| Formula | Symmetry | Functional | Remark | Calculated energy band gap [eV] |
|---|---|---|---|---|
| BaF | R-3m | hybrid DFT (HSE06) | - | 0.00 |
| Rb2WI2Br4 | I4/mmm | hybrid DFT (HSE06) | - | 1.18 |
| Ni24Pt5 | I-43m | hybrid DFT (HSE06) | - | 0.00 |
| Sr2Ni3PtSb4 | P-4m2 | hybrid DFT (HSE06) | - | 0.00 |
| BaMg2Cl6 | P-31m | hybrid DFT (HSE06) | - | 6.95 |
| NbV2Se4S2 | P3m1 | hybrid DFT (HSE06) | - | 0.00 |
| TlTaV2O8 | Pnma | hybrid DFT (HSE06) | - | 3.94 |
| Sc3Pt12Al | P4/mmm | DFT (r2SCAN) | - | 0.00 |
| BaNpVO6 | P312 | hybrid DFT (HSE06) | - | 2.43 |
| KSmSeS | R3m | r²SCAN+rVV10 | 4f levels left out | 2.28 |
| Cs3Ce2AgSe6 | C2/m | hybrid DFT (HSE06) | - | 1.53 |
| CaYCo | Cmcm | DFT (r2SCAN) | - | 0.00 |
| SrAg6As2 | P4/mmm | DFT (r2SCAN) | - | 0.00 |
| Ga3O3N | P1 | hybrid DFT (HSE06) | - | 2.59 |
| KMnF6 | P-1 | hybrid DFT (HSE06) | - | 1.88 |
| MgFePd2 | P4/mmm | hybrid DFT (HSE06) | - | 0.00 |